Computed values

Formula & Symmetry & System & Theory & Work function φ [eV] \\
\hline
hexagonal Pd$_{2}$BiPo & P$\bar{6}$m2 & (11$\bar{2}$0) facet & r²SCAN+rVV10 & 4.5 \\